Calculated properties

freestanding (10-10)-oriented film of wurtzite ZnO (P63mc, 6 cation layers thick), 2×1 supercell, 1 NH3 adsorbed on each surface per 34 Å² cell | r²SCAN+rVV10 (remark: not checked against measurements; sensitive to the arrangement of H; the k-mesh can miss a band edge) | electron affinity χ referenced to the bulk CBM on the side with the higher vacuum level: 2.90 eV | electron affinity measured from the bulk EC to the lower of the two surface vacuum levels: 2.87 eV
freestanding (001)-oriented tetragonal Hf0.5Zr0.5O2 (P42/nmc) thin film with a thickness of 4 cation layers, Miller indices referred to a 3.6 × 3.6 × 5.2 Å cell, alternating Hf and Zr planes, clean surface | r²SCAN+rVV10 (remark: not checked against measurements; it may have no barrier to the lower form; only metastable; the k-mesh can miss a band edge) | χ (bulk CBM, two-surface average): 3.28 eV
slab model of the monoclinic HfO2 (111) surface (P21/c, free-standing, 4 cation layers), before adsorption | r²SCAN+rVV10 (remark: not checked against measurements; the k-mesh can miss a band edge) | χ (bulk CBM, two-surface average): 2.82 eV
a free-standing (100) film of 7 cation layers cut from monoclinic (P21/c) ZrO2, bare | HSE06 on r²SCAN+rVV10 geometries (remark: not checked against measurements; the k-mesh can miss a band edge) | electron affinity χ referenced to the bulk CBM on the side with the higher vacuum level: 3.29 eV | electron affinity measured from the bulk EC to the lower of the two surface vacuum levels: 2.98 eV
a free-standing (001) film of 2 cation layers cut from anatase (I41/amd) TiO2, bare | HSE06 on r²SCAN+rVV10 geometries (remark: not checked against measurements; the k-mesh can miss a band edge) | χ (bulk CBM, two-surface average): 3.60 eV
a free-standing (210) film of 5 cation layers cut from rock salt (Fm-3m) MgO, bare | HSE06 on r²SCAN+rVV10 geometries (remark: not checked against measurements; the k-mesh can miss a band edge) | χ (bulk CBM, two-surface average): -0.69 eV
β-Ga2O3(001) slab in vacuum (3 cation layers, bulk space group C2/m), hkl relative to a 12.2 Å × 3.0 Å × 5.8 Å cell, unpassivated | HSE06 on r²SCAN+rVV10 geometries (remark: not checked against measurements; it may have no barrier to the lower form; only metastable; the k-mesh can miss a band edge) | electron affinity χ referenced to the bulk CBM on the side with the higher vacuum level: 4.98 eV | electron affinity measured from the bulk EC to the lower of the two surface vacuum levels: 4.86 eV
freestanding (0001)-oriented α-Al2O3 (corundum structure, R-3c) film 8 cation layers thick, 1 adsorbed H2O per face per 20 Å² surface unit cell, indices based on a 4.8 × 4.8 × 13.0 Å unit cell | r²SCAN+rVV10 (remark: not checked against measurements; sensitive to the arrangement of H; the k-mesh can miss a band edge) | χ (bulk CBM, two-surface average): 0.62 eV
unsupported GaN(110) film (NaCl structure, Fm-3m, 10 cation layers), before adsorption | one-shot HSE06 on r²SCAN+rVV10 orbitals and geometries (remark: not checked against measurements; it may have no barrier to the lower form; only metastable; the k-mesh can miss a band edge) | χ (bulk CBM, two-surface average): 3.95 eV